Calculated properties

FN₅Y₆ (space group C2/m) by SevenNet-0 (machine-learned potential) => VRH shear modulus G 78.79 GPa, VRH Young's modulus 200.4 GPa, VRH Poisson's ratio 0.271, longitudinal wave velocity of the polycrystalline aggregate 6.577 km/s, v_t (polycrystal) 3.684 km/s, θ_D from elastic constants 496.8 K
HfTi2C3 (space group I4/mmm) by MACE-MPA-0 (machine-learned potential) => VRH shear modulus G 192.1 GPa, VRH Young's modulus 456.7 GPa, c11 491.7 GPa, c12 139.5 GPa, c13 94.03 GPa, c33 561.2 GPa
Ag₃Au₂Mg₂Pd₅ (space group Cm) by SevenNet-l3i5 (machine-learned potential) => VRH shear modulus G 34.96 GPa, VRH Young's modulus 95.20 GPa, frequency of the highest optical mode at Γ in the computed cell 234.9 1/cm, mixing energy relative to Mg₂Pd₅Au₅ and Mg₂Pd₅Ag₅ in the C2/m structure -24.95 meV atom⁻¹, VRH Poisson's ratio 0.361, longitudinal wave velocity of the polycrystalline aggregate 3.872 km/s
MgWRh2 (space group P4/mmm) by PET-OMat-S (machine-learned potential) => VRH shear modulus G 89.34 GPa, VRH Young's modulus 227.2 GPa, c11 312.6 GPa, c12 91.80 GPa, c13 119.4 GPa, c33 216.9 GPa
Al₂CuTi₃ (space group P2/m) by EAM (force field) => VRH shear modulus G 32.71 GPa, VRH Young's modulus 88.43 GPa, VRH Poisson's ratio 0.352, longitudinal wave velocity of the polycrystalline aggregate 5.711 km/s, v_t (polycrystal) 2.730 km/s, θ_D from elastic constants 359.3 K
AgAlCuS₄Tl (space group I4̄) by DFT-PBEsol => VRH shear modulus G 22.45 GPa, VRH Young's modulus 60.87 GPa, c11 89.86 GPa, c12 62.56 GPa, c13 61.03 GPa, c33 84.74 GPa
Mo₅V₄ (space group C2/m) by MACE-MPA-0 (machine-learned potential) => VRH shear modulus G 88.71 GPa, VRH Young's modulus 240.3 GPa, VRH Poisson's ratio 0.355, longitudinal wave velocity of the polycrystalline aggregate 6.789 km/s, v_t (polycrystal) 3.222 km/s, θ_D from elastic constants 440.0 K
As₂CoIrTi₂ (space group P4̄m2) by DFT-r2SCAN => VRH shear modulus G 82.50 GPa, VRH Young's modulus 214.7 GPa, mixing energy relative to TiIrAs and TiCoAs in the F4̄3m structure 25.44 meV atom⁻¹, VRH Poisson's ratio 0.301, longitudinal wave velocity of the polycrystalline aggregate 5.775 km/s, v_t (polycrystal) 3.080 km/s
AgSc₄Zn (space group P4/mmm) by PET-OMat-S (machine-learned potential) => VRH shear modulus G 31.36 GPa, VRH Young's modulus 80.89 GPa, c11 93.70 GPa, c12 43.42 GPa, c13 53.92 GPa, c33 86.65 GPa
C₂HfN₂Nb₃ (space group Cm) by PET-MAD-S 1.6 (machine-learned potential) => VRH shear modulus G 175.2 GPa, VRH Young's modulus 429.0 GPa, VRH Poisson's ratio 0.224, longitudinal wave velocity of the polycrystalline aggregate 7.226 km/s, v_t (polycrystal) 4.309 km/s, θ_D from elastic constants 634.7 K
ordered LaSe₀.₇₅S₁.₂₅ (space group P1) by MACE-MPA-0 (machine-learned potential) => VRH shear modulus G 34.55 GPa, VRH Young's modulus 88.99 GPa, frequency of the highest optical mode at Γ in the computed cell 291.2 1/cm, mixing energy relative to LaSe₂ and LaS₂ in the P21/c structure 12.59 meV atom⁻¹, VRH Poisson's ratio 0.288, longitudinal wave velocity of the polycrystalline aggregate 4.624 km/s
Cu₂F₈Zr (space group I422) by SevenNet-l3i5 (machine-learned potential) => VRH shear modulus G 23.86 GPa, VRH Young's modulus 60.29 GPa, c11 46.06 GPa, c12 23.77 GPa, c13 39.48 GPa, c33 153.7 GPa
Cl₃InK (space group R3) by DFT (LDA) => VRH shear modulus G 5.68 GPa, VRH Young's modulus 15.70 GPa, c11 38.27 GPa, c12 26.49 GPa
AlBInP₃ (space group Pmn2₁) by PET-OMat-S (machine-learned potential) => VRH shear modulus G 50.81 GPa, VRH Young's modulus 127.4 GPa, VRH Poisson's ratio 0.254, Vickers hardness (empirical model) 7.673 GPa, longitudinal wave velocity of the polycrystalline aggregate 6.539 km/s, v_t (polycrystal) 3.758 km/s
BRh₂ (space group Pnnm) by PET-MAD-S 1.6 (machine-learned potential) (remark: doubtful: it relaxed to a cell whose proportions differ from the given one's by over 8%) => VRH shear modulus G 66.03 GPa, VRH Young's modulus 181.7 GPa, VRH Poisson's ratio 0.376, longitudinal wave velocity of the polycrystalline aggregate 5.731 km/s, v_t (polycrystal) 2.555 km/s, θ_D from elastic constants 376.4 K
Ir₂Sc₄Si (space group R3̄m) by MACE-MPA-0 (machine-learned potential) => VRH shear modulus G 30.49 GPa, VRH Young's modulus 83.45 GPa, c11 143.8 GPa, c12 101.9 GPa, c13 86.52 GPa, c33 124.1 GPa
Al₃FeNi₄ (space group Cmmm) by DFT-PBEsol (remark: not the ground state) => VRH shear modulus G 61.24 GPa, VRH Young's modulus 164.8 GPa, frequency of the highest optical mode at Γ in the computed cell 362.4 1/cm, VRH Poisson's ratio 0.345, longitudinal wave velocity of the polycrystalline aggregate 6.226 km/s, v_t (polycrystal) 3.025 km/s
CuInNi₂ (space group Cmcm) by SevenNet-l3i5 (machine-learned potential) => VRH shear modulus G 37.85 GPa, VRH Young's modulus 104.2 GPa, frequency of the highest optical mode at Γ in the computed cell 242.1 1/cm, mixing energy relative to Cu₃In and Ni₃In in the P63/mmc structure -19.05 meV atom⁻¹, VRH Poisson's ratio 0.376, longitudinal wave velocity of the polycrystalline aggregate 4.553 km/s
AlB2-type ScZn₂ by PET-OMAD-S (machine-learned potential) => VRH shear modulus G 52.57 GPa, VRH Young's modulus 129.8 GPa, c11 181.6 GPa, c12 50.48 GPa, c13 43.34 GPa, c33 114.6 GPa
ordered In₀.₂₅Ga₀.₇₅Se (space group P2/m) by rVV10 => VRH shear modulus G 15.38 GPa, VRH Young's modulus 39.35 GPa, VRH Poisson's ratio 0.279
Ti2V3Al (space group Amm2) by PET-MAD-S 1.6 (machine-learned potential) => VRH shear modulus G 39.78 GPa, VRH Young's modulus 108.0 GPa, frequency of the highest optical mode at Γ in the computed cell 375.3 1/cm, VRH Poisson's ratio 0.358, longitudinal wave velocity of the polycrystalline aggregate 5.928 km/s, v_t (polycrystal) 2.791 km/s
AlGa₂InMn₂ (space group Amm2) by MACE-MPA-0 (machine-learned potential) => VRH shear modulus G 50.46 GPa, VRH Young's modulus 123.7 GPa, mixing energy relative to MnGaAl and MnGaIn in the Amm2 structure 13.28 meV atom⁻¹, VRH Poisson's ratio 0.225, longitudinal wave velocity of the polycrystalline aggregate 4.824 km/s, v_t (polycrystal) 2.872 km/s
Ni4Cu3Zn (space group I4/mmm) by PET-OMat-S (machine-learned potential) => VRH shear modulus G 46.90 GPa, VRH Young's modulus 128.7 GPa, c11 294.3 GPa, c12 45.03 GPa, c13 161.9 GPa, c33 178.9 GPa
In3Al2Ga2P2As5 (space group Cm) by DFT-PBEsol => VRH shear modulus G 35.87 GPa, VRH Young's modulus 91.28 GPa, frequency of the highest optical mode at Γ in the computed cell 415.6 1/cm, mixing energy relative to In₃Al₄P₂As₅ and In₃Ga₄P₂As₅ in the Cm structure -0.216 meV atom⁻¹, VRH Poisson's ratio 0.272, Vickers hardness (empirical model) 5.416 GPa
InGa5P6 (space group Pmm2) by PET-MAD-S 1.6 (machine-learned potential) => VRH shear modulus G 45.88 GPa, VRH Young's modulus 114.5 GPa, VRH Poisson's ratio 0.248, Vickers hardness (empirical model) 6.928 GPa
BiBrMgS₂ (space group C2/m) by PET-OMat-S (machine-learned potential) => VRH shear modulus G 20.13 GPa, VRH Young's modulus 50.09 GPa, VRH Poisson's ratio 0.244, longitudinal wave velocity of the polycrystalline aggregate 3.414 km/s, v_t (polycrystal) 1.986 km/s, θ_D from elastic constants 225.7 K
Au₂In₃P₅ (space group C2/m) by MACE-MPA-0 (machine-learned potential) => VRH shear modulus G 29.51 GPa, VRH Young's modulus 78.02 GPa, frequency of the highest optical mode at Γ in the computed cell 223.3 1/cm, VRH Poisson's ratio 0.322, longitudinal wave velocity of the polycrystalline aggregate 3.875 km/s, v_t (polycrystal) 1.987 km/s
Ga6AlInAs7Sb (space group Cm) by PET-OMAD-S (machine-learned potential) => VRH shear modulus G 33.04 GPa, VRH Young's modulus 83.69 GPa, frequency of the highest optical mode at Γ in the computed cell 328.6 1/cm, mixing energy relative to Ga₆Al₂As₇Sb and Ga₆In₂As₇Sb in the Cm structure 1.782 meV atom⁻¹, VRH Poisson's ratio 0.266, Vickers hardness (empirical model) 4.989 GPa
Al₈Mo₂Nb (space group C2/m) by SevenNet-0 (machine-learned potential) => VRH shear modulus G 28.06 GPa, VRH Young's modulus 79.24 GPa, VRH Poisson's ratio 0.412, longitudinal wave velocity of the polycrystalline aggregate 6.208 km/s, v_t (polycrystal) 2.400 km/s, θ_D from elastic constants 324.9 K
Ag₂As₂Cs₃K (space group Pm) by MACE-MPA-0 (machine-learned potential) => VRH shear modulus G 6.73 GPa, VRH Young's modulus 17.63 GPa, VRH Poisson's ratio 0.310, longitudinal wave velocity of the polycrystalline aggregate 2.312 km/s, v_t (polycrystal) 1.212 km/s, θ_D from elastic constants 121.8 K
Mn₂Nb₃Ru₆Ta (space group I4mm) by MACE-MPA-0 (machine-learned potential) => VRH shear modulus G 67.57 GPa, VRH Young's modulus 183.3 GPa, frequency of the highest optical mode at Γ in the computed cell 246.5 1/cm, mixing energy relative to Ta₂MnRu₃ and Nb₂MnRu₃ in the P4/mmm structure -0.573 meV atom⁻¹, VRH Poisson's ratio 0.356, longitudinal wave velocity of the polycrystalline aggregate 5.352 km/s
Fe₃Ge₃Mn₂ (space group R3̄m) by PET-OMat-S (machine-learned potential) => VRH shear modulus G 93.73 GPa, VRH Young's modulus 244.4 GPa, frequency of the highest optical mode at Γ in the computed cell 307.4 1/cm, mixing energy relative to Mn₅Ge₃ and Fe₅Ge₃ in the Im3̄m structure -19.07 meV atom⁻¹, VRH Poisson's ratio 0.303, longitudinal wave velocity of the polycrystalline aggregate 6.141 km/s